{"compound": "HgAs2", "space_group": "C2/m, monoclinic", "method": "r2SCAN+D4", "density ρ [g/cm³]": 7.87, "energy above the lowest-energy combination of other phases [meV atom⁻¹]": 5, "density of states at the Fermi energy [per eV per atom]": 0.16}
{"compound": "Y3Mg2Cu3", "space_group": "Cmcm, orthorhombic", "method": "DFT (r2SCAN)", "density ρ [g/cm³]": 4.85, "energy above the lowest-energy combination of other phases [meV atom⁻¹]": 45, "E_coh [eV atom⁻¹]": 3.61, "density of states at the Fermi energy [per eV per atom]": 0.79}
{"compound": "Cd3SeS2", "space_group": "Fdd2, orthorhombic", "method": "DFT (r2SCAN)", "density ρ [g/cm³]": 5.02, "energy above the lowest-energy combination of other phases [meV atom⁻¹]": 5, "E_coh [eV atom⁻¹]": 2.73}
{"compound": "SnO", "space_group": "Pmn21", "experiment": "SnO (P4/nmm): density 6.45 g/cm³ (given as specific gravity), cohesive energy 837.1 kJ/mol (standard enthalpy of atomisation at 298 K)", "method": "r2SCAN+rVV10", "density ρ [g/cm³]": 5.88, "energy above the lowest-energy combination of other phases [meV atom⁻¹]": 130, "E_coh [eV atom⁻¹]": 4.49}
{"compound": "MnPd72Si23", "space_group": "P1", "method": "DFT (r2SCAN)", "density ρ [g/cm³]": 9.96, "energy above the lowest-energy combination of other phases [meV atom⁻¹]": 9, "E_coh [eV atom⁻¹]": 4.82, "density of states at the Fermi energy [per eV per atom]": 0.22}
{"compound": "mitrofanovite Pt3Te4", "method": "rev-vdW-DF2", "density ρ [g/cm³]": 10.88, "energy above the lowest-energy combination of other phases [meV atom⁻¹]": -6, "density of states at the Fermi energy [per eV per atom]": 0.31}
{"compound": "Ti5Si4", "space_group": "P4_12_12, tetragonal", "experiment": "density 4.25 g/cm³ (tetragonal)", "method": "DFT-PBEsol", "density ρ [g/cm³]": 4.38, "energy above the lowest-energy combination of other phases [meV atom⁻¹]": -20, "density of states at the Fermi energy [per eV per atom]": 0.63}
{"compound": "Y4Ni4Ga", "space_group": "C2/m, monoclinic", "method": "DFT (r2SCAN)", "density ρ [g/cm³]": 6.34, "energy above the lowest-energy combination of other phases [meV atom⁻¹]": 13, "E_coh [eV atom⁻¹]": 4.68, "density of states at the Fermi energy [per eV per atom]": 0.72}
{"compound": "CuBe3S4", "space_group": "I-42m, tetragonal", "method": "DFT (r2SCAN)", "density ρ [g/cm³]": 2.99, "energy above the lowest-energy combination of other phases [meV atom⁻¹]": 79, "E_coh [eV atom⁻¹]": 4.30, "density of states at the Fermi energy [per eV per atom]": 0.37}
{"compound": "ZrNi4Sn", "space_group": "F-43m, cubic", "method": "DFT (r2SCAN)", "density ρ [g/cm³]": 9.11, "energy above the lowest-energy combination of other phases [meV atom⁻¹]": 29, "E_coh [eV atom⁻¹]": 4.95, "density of states at the Fermi energy [per eV per atom]": 0.83}
{"compound": "KGaGe", "space_group": "P6_3/mmc, hexagonal", "method": "DFT (r2SCAN)", "density ρ [g/cm³]": 3.60, "energy above the lowest-energy combination of other phases [meV atom⁻¹]": -43, "E_coh [eV atom⁻¹]": 2.81}
{"compound": "BaSrCeBiO6", "space_group": "P-1, triclinic", "method": "DFT (r2SCAN)", "density ρ [g/cm³]": 6.78, "energy above the lowest-energy combination of other phases [meV atom⁻¹]": 35, "E_coh [eV atom⁻¹]": 5.40}
{"compound": "Y6Bi17FeO36", "space_group": "P1, triclinic", "method": "DFT (r2SCAN)", "density ρ [g/cm³]": 7.64, "energy above the lowest-energy combination of other phases [meV atom⁻¹]": 84, "E_coh [eV atom⁻¹]": 4.72}
{"compound": "Ba4LaO5", "space_group": "R-3m, rhombohedral", "method": "DFT (r2SCAN)", "density ρ [g/cm³]": 6.31, "energy above the lowest-energy combination of other phases [meV atom⁻¹]": 33, "E_coh [eV atom⁻¹]": 5.46, "density of states at the Fermi energy [per eV per atom]": 0.21}
{"compound": "tetragonal scheelite BVO", "experiment": "BiVO4 (pucherite, Pbcn): density 6.57 g/cm³", "method": "DFT (r2SCAN)", "density ρ [g/cm³]": 7.06, "energy above the lowest-energy combination of other phases [meV atom⁻¹]": -61, "E_coh [eV atom⁻¹]": 5.17}
{"compound": "Cu2SnTe3", "space_group": "Cc, monoclinic", "experiment": "Cu2SnTe3 (phase not stated): density 6.23 g/cm³ (directly measured, not X-ray)", "method": "r2SCAN+rVV10", "density ρ [g/cm³]": 6.16, "energy above the lowest-energy combination of other phases [meV atom⁻¹]": 18, "E_coh [eV atom⁻¹]": 3.36}